First-principles data

At the vdW-DF-cx level, MgGe2Sn3O6 (space group P4mm, no. 99) shows a hole effective mass (harmonic mean over directions) of 1.392 m_0.